Within r2SCAN meta-GGA, P-4m2 Si3Ge with 7.5×10²⁰ Bi atoms/cm³ occupying 6.25% of the Ge positions (atomically ordered alloy, neutral dopants on a regular lattice, r2SCAN cell of the dopant-free crystal, SOC off) (remark: the same calculation in HSE06 missed its lab check) is found to have a computed E_g(charged) − E_g(neutral) for the undoped host with as many extra electrons in jellium of -0.001 eV.
Within LAK on r²SCAN geometries, a Ga atom (neighbours O at 1.95, 1.97, 2.05, 2.07 and 2.07 Å; H at 1.70 Å; nearest metal Ga at 3.02 Å; 1.7 Å from the defect) at interstitial H (charge -1; as H on metal; nearest metals Ga at 1.7 Å, Zn at 1.8 Å, Ga at 2.9 Å, Zn at 2.9 Å and Ga at 3.2 Å) in amorphous InGaZnO4 (remark: such values missed their lab check; a learned potential made the glass; usually not the lowest form at this charge) is found to have a gallium-71 quadrupolar coupling C_Q of 7.6 MHz and a quadrupolar asymmetry of 0.54.
thermal ALD of Ru on Ru(0001) from Ru(tmm)(CO)3, then chd (doses: 10 Pa for 2 s then 100 Pa for 10 s, with 5 s purges, chd: 1,3-cyclohexadiene, tmm: trimethylenemethane) was studied in a mean-field microkinetic model on rev-vdW-DF2 (worse than guessing on published processes) (remark: this model missed its lab check; the model has no sink for the precursor's carbon, so any that stays limits growth; no growth of Ru, with solid C favoured; that may be false, as this functional puts deposition too far uphill), where its net growth per cycle of ruthenium at a deposition temperature of 200 °C equals 0.00 atoms/nm² and its net growth per cycle of ruthenium at a deposition temperature of 300 °C equals 0.0098 atoms/nm².
Within CCSD(T)//ωB97X-D3(BJ), SCl2⁻ formation by electron attachment to gas-phase SCl3 with loss of a neutral chlorine atom (remark: not checked against measurements) is found to have a reaction threshold energy from thermochemistry at 0 K of -1.40 eV.
Within r²SCAN molecular dynamics, the recoil ejection of N from the surface of rearranged form of bare β-Si3N4(0001) (kick along the outward normal to the N atom, which has 3 N-Si bonds to the surface and lies 0.46 Å below the highest atom, 1.50 nm² cell at 0 K, one trajectory after a recoil of 11.79 eV) is found to have a pull-back force on N at 67.49 fs of 0.27 eV/Å.
gas-phase negative ion formation via e⁻ + COBr → CO + Br⁻ was studied in CCSD(T)//ωB97X-D3(BJ) (remark: not checked against measurements), where its reaction threshold energy from thermochemistry at 0 K equals -3.43 eV.
Within B3LYP-D4/C-PCM, the first transition state in the aqueous cleavage of the Zn-O bond of Zn(OH)(H2O)2-OZn(OH)(H2O)2 (a cluster model of an oxide of In, Ga, Zn or Sn, such as IGZO or ITO) by HF2⁻ with NH4⁺ (3 further explicit waters, etchant at 1 mol/L, its parts already together, a path on which the metal first binds the new group; at this point: Zn-F forms) is found to have a Zn–O distance to the leaving group of 1.979 Å, a magnitude of the imaginary vibrational frequency of 105 cm⁻¹, an incipient Zn–F bond length of 2.440 Å and an entering group–reaction centre–leaving group angle of 90 deg.
Within r2SCAN meta-GGA, Ca2Ag7 (No. 63) (geometry optimized at the r²SCAN level, axis convention b < a < c) is found to have a ballistic conductance per unit area across the (001) plane of 0.468 ×10¹⁵ S/m², a ballistic conductance per unit area across the (100) plane of 0.442 ×10¹⁵ S/m², a ballistic conductance per unit area across the (010) plane of 0.422 ×10¹⁵ S/m², a ballistic conductance per unit area across the (110) plane of 0.427 ×10¹⁵ S/m², a ballistic conductance per unit area across the (101) plane of 0.457 ×10¹⁵ S/m² and a ballistic conductance per unit area across the (011) plane of 0.436 ×10¹⁵ S/m².
the surface reaction SiH2F2* → SiH2F* + F* on the Si-terminated IrSi(011) surface (axes b < a < c) was studied in rev-vdW-DF2 (remark: this method missed its lab check; the path may rise further; only an estimate, as no saddle converged), where its forward barrier E_a,fwd, referenced to the adsorbed reactant equals 0.50 eV and its apparent activation barrier, referenced to the gas-phase reactant equals 0.23 eV.
Within r2SCAN meta-GGA, Cu substituting for Zr in amorphous Zr41Si11N48 (site-averaged) (remark: not checked against measurements; a learned potential made the glass; some hops differ from the host atom's; some hops don't start from their lowest state; sites were chosen for an easy hop of the host's atom) is found to have a dopant–vacancy pair binding energy, adjacent Zr vacancy, positive if attractive of -1.03 eV.
Within harmonic transition-state theory on RPBE//rev-vdW-DF2, the reaction AlH2(Cp)* → AlH(Cp)* + H* on Al-terminated γ-TiAl(110) (remark: the saddle has no imaginary mode on a rigid slab; the path may not begin at the reactant's pose) is found to have a log10 of the reverse rate constant in s⁻¹ at 300 °C, per site at unit coverages of 8.1 and a log10 γ at 300 °C, γ = reaction probability per gas-surface collision of 0.0.
gaseous SbFCl (name: chlorofluoroantimony) was studied in ωB97M-V//ωB97X-D3(BJ) (remark: not checked against measurements; a ground state's spin is unsure), where its EA (adiabatic) equals 1.66 eV and its E(neutral) − E(anion) at the anion's equilibrium geometry equals 1.78 eV.
Zr-substituted polar orthorhombic HfO2 (75% of cation sites) with plane-by-plane dopant filling of adjacent cation planes normal to the Pca2_1 c axis (variable-cell relaxation to zero stress, Zr24Hf8O64 supercell) was studied in DFT (PBEsol), where its mean static dielectric constant at fixed strain equals 25.3, its static dielectric tensor component ε_11 at fixed strain, with 1 along the long axis a equals 22.0, its constant-strain static dielectric constant, b-axis component equals 27.9 and its clamped static relative permittivity along the polar axis c equals 25.9.
Within r²SCAN+rVV10, the reaction AsH3(g) → AsH2* + H* (dissociative adsorption) at two neighbouring rebonded atoms at a step's foot (bare Si and bare Si) on otherwise H-covered Si(001)-2×1 with rebonded SB steps (4.73 nm² cell) is found to have a change in the pre-reaction adsorption energy on including ZPE of 0.07 eV and a difference in zero-point energy between the product and the separated reactants (product minus reactants) of 0.06 eV.
Within ωB97M-V/SMD//B3LYP-D4 with 12 explicit outer waters, the aqueous half-reaction [Sn(OH)2(H2O)4]²⁺ + 2 H⁺ + 2 e⁻ ⇌ [Sn(H2O)5]²⁺ + H2O (remark: the method's mean absolute error on like measurements is 0.19 V) is found to have a standard half-cell reduction potential versus SHE of 0.23 V.
A C atom (in C4H12NSi; bonded to 3 H and Si; one of 2 alike) of reacted SiMe2(NMe2)2 (split into C4H12NSi (on Al and N) and C2H6N (on Al)) on clean AlN(10-10) (adsorbed at an areal density of 1.08/nm²) was studied in r²SCAN ΔSCF on r²SCAN+rVV10 geometries (remark: not checked against measurements; other products may be lower), where its C 1s XPS chemical shift vs. C bonded to 3 H and one Si in gas-phase BDMADMS equals -0.55 eV, its initial-state C 1s binding-energy shift vs. C bound to 3 H and Si in gas-phase bis(dimethylamino)dimethylsilane equals 0.64 eV and its core-hole screening component of the C 1s XPS chemical shift (relative to C with 3 H and one Si as bonded neighbors in SiMe2(NMe2)2 vapor) equals -1.19 eV.
the reactant-side complex (gas-phase oxidative addition, W(CO)5 + CH3CH2I → W(C2H5)I(CO)5) (in the singlet electronic state) was studied in ωB97X-D3(BJ), where its ΔS(298 K, 1 bar) relative to separated reactants equals -162.0 J/(mol K) and its sum of Hirshfeld atomic charges Σq over the fragment from reactant 1 equals -0.26 e.
An H atom (neighbours Ga at 1.57 Å (which has 3 O), Zn at 1.82 Å (4 O); nearest O at 2.43 and 2.71 Å) at an O vacancy holding two H (charge +2; as one H on metal and a hydroxyl; the missing O was bonded to 2 Ga and 1 Zn; nearest metals Ga at 1.7 Å, Zn at 1.9 Å, Ga at 2.5 Å, Ga at 3.1 Å and In at 3.5 Å) in amorphous 1:3:2 indium-gallium-zinc oxide was studied in HSE06 on r²SCAN geometries (remark: such values missed their lab check, which had only other elements; a learned potential made the glass), where its ²H quadrupole coupling C_Q (eQV_zz/h) equals 0.106 MHz and its quadrupolar asymmetry equals 0.05.
Within RPBE ΔSCF on r²SCAN+rVV10 geometries, a Cl atom (bonded to Si, and to Rh of the surface) of intact adsorbed SiCl2 on bare Rh(111) (coverage 1.01 per nm²) (remark: not checked against measurements; at best metastable, as a reacted form is lower) is found to have a Cl 2p3/2 BE shift (after adding the work function of the surface without adsorbates, reference: Cl attached to Si in SiCl2 vapor) of -2.33 eV.
Within r²SCAN+rVV10, the removal of one surface atom as MoCl5(g) on single-layer MoS2 with 11.5 adsorbed Cl atoms per nm² (surface area of 1.40 nm² per cell) (remark: not checked against measurements; a rebuilt layer, which a real surface needn't reach; an upper bound) is found to have a ΔE_removal at the most favorable site found, with any ligands drawn from the surface of 0.89 eV.
A Zn atom (bonded to 4 O; 3.55 Å from the defect) at interstitial H (charge +1; as a hydroxyl; nearest metals Zn at 2.4 Å, In at 2.5 Å, Zn at 2.6 Å, In at 2.6 Å and In at 2.7 Å) in amorphous In-Zn mixed oxide with a molar In-to-Zn ratio of 1:1 was studied in r2SCAN meta-GGA (remark: such values missed their lab check; a learned potential made the glass), where its QCC C_Q for Zn-67 equals -14.6 MHz and its quadrupolar asymmetry equals 0.51.
Interstitial N in anatase TiO2 (I41/amd) was studied in r²SCAN with HSE06 band edges (remark: a lower state may be missing; such peaks were too low in GaN), where its photoluminescence peak energy for radiative recombination of a valence-band hole with the defect in charge state -1 equals 0.90 eV.
Within transition-state theory on rev-vdW-DF2, an isolated N adatom on clean Ta-terminated θ-TaN(0001) (remark: the same calculation in r2SCAN+rVV10 missed its lab check on barriers; a lower route may have been missed) is found to have a surface-diffusion hop rate per path, lowest-barrier direction, 25 °C of 770 s⁻¹, a surface-diffusion hop rate per path, lowest-barrier direction, 100 °C of 82000 s⁻¹, a surface-diffusion hop rate per path, lowest-barrier direction, 250 °C of 1.7e+07 s⁻¹ and a surface-diffusion hop rate per path, lowest-barrier direction, 400 °C of 3.3e+08 s⁻¹.
Within r²SCAN+rVV10, adsorbed NH2 on the NH-terminated TiN(111) surface, with NH groups occupying all of the next N positions (non-dissociative adsorption, θ = 1.08 nm⁻²) (remark: an idealized termination; at best metastable, as a reacted form is lower in r2SCAN+rVV10; a bond of the surface opens) is found to have a Q_Bader(adsorbate), net of -0.57 e, an adsorbate-induced work-function shift, Δφ of -0.15 eV and an adsorbate magnetic moment, Hirshfeld spin analysis, magnitude of 0.00 μ_B.